DFT results

We ran GFN1-xTB (tight binding) on β-tin germanium and found that its density of states N(E) averaged over approximately E_F ± 0.4 eV is 0.408 states/eV per atom and its total energy with respect to the diamond structure is 459.8 meV per atom.